Calculated properties

minium (lead(II,IV) oxide), Pd_Pb center (6-fold site), 1/12 substitution by r2SCAN+rVV10 => calculated width of the largest electronic gap close to EF 1.327 eV, calculated HOMO-LUMO gap 1.327 eV; vs experiment: undoped Pb3O4 (red lead, P42/mbc): band gap 2.14 eV
aluminate sodalite Al6Cd4O12Te, Hg_Al center, 1/12 substitution by DFT-PBEsol => calculated width of the largest electronic gap close to EF 1.558 eV, calculated HOMO-LUMO gap 0.319 eV